{"compound": "ordered In0.5Al0.5P", "space_group": "No. 115", "system": "B_{i}", "method": "HSE06 hybrid DFT", "remark": "a lower state may be missing; a charge may not be stable; this method missed its lab check on levels", "zero phonon line (hole capture at charge 0) [eV]": 1.49, "relaxation energy (hole capture at charge 0) [eV]": 0.33, "mean phonon energy (hole capture at charge 0) [meV]": 39, "lower bound on the Huang Rhys factor (hole capture at charge 0)": 8.4, "classical barrier to nonradiative capture (hole capture at charge 0) [eV]": 1.02, "emission peak if radiative (hole capture at charge 0) [eV]": 1.16}